First-principles data

## (2×1)-reconstructed Si(100) surface with each dimer capped by one OH and one H and all OH on the same side of the row, band of the antisymmetric Si-O stretch of O bonded to two Si (one mode per cell) at the reacting site after the step O-H* + SiMe3(NMe2) → O-SiMe3* + HNMe2, A_cell = 1.2 nm²
PBEsol results
remark: the product may have lower forms
average length of the stretching bonds: 1.661 Å

## amorphous SiO2 with 4.1 OH per nm², band of the Si-O stretch of OH bonded to Si (mixed with the motion of the slab's own bonds; bend of OH bonded to Si; the higher in wavenumber of 2 such; 3 modes per cell) at the reacting site after the step O-H* + O-MoCl4* → (O)2MoCl3* + HCl (earlier: MoCl5 binds at O-H and loses Cl as HCl), 1.5 nm² cell
rev-vdW-DF2 results
remark: one small patch, and a learned potential made the glass; the product may have lower forms
average length of the stretching bonds: 1.624 Å